| compound | space group | case | theory | remark | result |
|---|---|---|---|---|---|
| Y4As3Te | Pmmm | - | GGA-PBEsol | - | density of states within about 0.4 eV of the Fermi level 0.243 states/eV per atom |
| PtAu3 | C2/m | neutral Pt vacancy, 32-atom cell | WC | - | density of states within about 0.4 eV of the Fermi level 0.321 states/eV per atom |
| Mg4Pd5Au4 | P-1 | - | GGA-PBEsol | - | density of states within about 0.4 eV of the Fermi level 0.354 states/eV per atom |
| Cr5B6 | Cmmm | Fe substituting for Cr (site 2 of 3), 1 in 20 | GGA-PBEsol | - | density of states within about 0.4 eV of the Fermi level 0.658 states/eV per atom; spin polarisation near the Fermi level 1.27 %; net spin moment of the cell 2.307 μB; largest spin moment on one atom 1.394 μB |
| Sr2LaMn2O7 | I4mm | neutral V_O (site 2 of 5), 48-atom cell | GGA-PBEsol | - | density of states within about 0.4 eV of the Fermi level 0.163 states/eV per atom; spin polarisation near the Fermi level 30.92 %; net spin moment of the cell 29.5 μB; largest spin moment on one atom 3.214 μB |
| Ag8SbAsP | C2 | - | GGA-PBEsol | - | density of states within about 0.4 eV of the Fermi level 0.248 states/eV per atom |
| alpha-Co2Si | - | Au_Si, 1 in 8 | HISS | - | density of states within about 0.4 eV of the Fermi level 0.172 states/eV per atom; spin polarisation near the Fermi level 17.34 %; net spin moment of the cell 22.88 μB; largest spin moment on one atom 1.878 μB |
| HfZr4MoN6 | P3m1 | Pb_Zr (site 1 of 4), 1 in 16 | WC | - | density of states within about 0.4 eV of the Fermi level 0.381 states/eV per atom |
| HfSc2Pt2Ag3 | Amm2 | - | r²SCAN+rVV10 | - | density of states within about 0.4 eV of the Fermi level 0.538 states/eV per atom |
| MgZr2N3 | Pnma | Cu_Mg, 1 in 8 | HSE06 | - | density of states within about 0.4 eV of the Fermi level 0.136 states/eV per atom |
| Mo2V2S7Se | P1 | W substituting for Mo (next to 5 S and 1 Se), 1 in 4 | r²SCAN | - | density of states within about 0.4 eV of the Fermi level 0.506 states/eV per atom |
| Y4CNSe2 | P2/m | neutral Y_i, 32-atom cell | r²SCAN | - | density of states within about 0.4 eV of the Fermi level 0.281 states/eV per atom |
| Hf6FeGe2 | P31m | neutral N_i, 27-atom cell | r²SCAN | - | density of states within about 0.4 eV of the Fermi level 0.716 states/eV per atom |
| Pt10CdSbSi2 | I4/mmm | - | r²SCAN | - | density of states within about 0.4 eV of the Fermi level 0.286 states/eV per atom; energy of mixing from Pt5CdSi and Pt5SbSi in the P4/mmm structure -43.91 meV/atom |
| Au3Ag2In3 | C2/m | - | MS-B86bl | - | density of states within about 0.4 eV of the Fermi level 0.298 states/eV per atom |
| Mg4Ta3TiN8 | R-3m | neutral Mg vacancy (site 2 of 2), 32-atom cell | r²SCAN+SOC | - | density of states within about 0.4 eV of the Fermi level 0.254 states/eV per atom |
| Co5Cu | Pmn21 | - | GGA-PBEsol | - | density of states within about 0.4 eV of the Fermi level 0.987 states/eV per atom; spin polarisation near the Fermi level -59.09 %; largest spin moment on one atom 1.641 μB |
| Ba5V5O14 | P-3m1 | Lu_Ba (9-fold site), 1 in 5 | BLYP | - | density of states within about 0.4 eV of the Fermi level 0.369 states/eV per atom; spin polarisation near the Fermi level 53.69 %; net spin moment of the cell 5.845 μB; largest spin moment on one atom 2.059 μB |
| Sr2Cu3ZnSn4 | C222 | Bi_Sn (site 1 of 3), 1 in 12 | GGA-PBEsol | - | density of states within about 0.4 eV of the Fermi level 0.357 states/eV per atom |
| V5BGe3 | P63/mcm | - | r²SCAN | - | density of states within about 0.4 eV of the Fermi level 0.688 states/eV per atom |
| BaYIn2 | P4/mmm | Sr_Ba, 1 in 8 | r²SCAN+SOC | - | density of states within about 0.4 eV of the Fermi level 0.602 states/eV per atom |
| Ag3Te | C2/m | neutral Te interstitial, 32-atom cell | vdW-DF2 | - | density of states within about 0.4 eV of the Fermi level 0.274 states/eV per atom |
| YPdAl5 | P4/mmm | neutral N interstitial, 28-atom cell | optB86b-vdW | - | density of states within about 0.4 eV of the Fermi level 0.297 states/eV per atom |
| Y3Zn2Ga | P4/mmm | - | HSE12s | - | density of states within about 0.4 eV of the Fermi level 0.601 states/eV per atom |
| Ti2Ru | P4/mmm | Au_Ru, 1 in 8 | r²SCAN | - | density of states within about 0.4 eV of the Fermi level 0.834 states/eV per atom |
| Hg2CuTi-type Mn2CoGe | - | Mg_Mn (next to 4 Ge and 4 Mn), 1 in 16 | r²SCAN | doubtful: the run may have ended in a false, metastable or unconverged electronic or spin state | density of states within about 0.4 eV of the Fermi level 0.509 states/eV per atom; spin polarisation near the Fermi level -26.80 %; net spin moment of the cell 66.47 μB; largest spin moment on one atom 3.806 μB |
| Pt3Pd3Ge2Si | P-6 | - | GGA-PBEsol | - | density of states within about 0.4 eV of the Fermi level 0.215 states/eV per atom; shear modulus (Hill average) 48.33 GPa; Young's modulus (Hill average) 134.2 GPa; elastic constant C11 265.8 GPa; elastic constant C12 184.2 GPa; elastic constant C13 181.9 GPa |
| Hf2TiN2 | C2/m | C_N (next to 5 Hf and 1 Ti), 1 in 12 | optPBE-vdW | - | density of states within about 0.4 eV of the Fermi level 0.468 states/eV per atom |
| Pt4S4Se3Te | Pm | neutral V_S (site 3 of 4), 24-atom cell | vdW-DF2 | - | density of states within about 0.4 eV of the Fermi level 0.293 states/eV per atom |
| Rh4Cu5 | I4/mmm | neutral Cu vacancy (next to 4 Cu and 8 Rh), 27-atom cell | HSE06 | - | density of states within about 0.4 eV of the Fermi level 0.684 states/eV per atom |
| AuBi2As | R3m | Sn_Bi (site 1 of 2), 25% Sn | OFR2 | - | density of states within about 0.4 eV of the Fermi level 0.442 states/eV per atom |
| InTe | Fm-3m | Sn_In, 1 in 16 | r²SCAN+SOC | - | density of states within about 0.4 eV of the Fermi level 0.430 states/eV per atom |